First-principles data

DD-RSH-CAM predicts that a missing oxygen atom in BiO(NO3) (Pcca, no. 54) (Wyckoff position 4d (0.25, 0, 0.01)) (remark: further charges may be stable) has an E(0/+2) - E_VBM of 3.23 eV and an E_CBM - E(0/+2) of 1.86 eV. DFT-HSE06 predicts that the zinc–phosphorus complex (Zn_Si–P_Si) in diamond cubic Si (Fd-3m, no. 227) (remark: at or just beyond a band edge in HSE06) has an E(0/+1) - E_VBM of 0.01 eV and an E_CBM - E(0/+1) of 1.14 eV.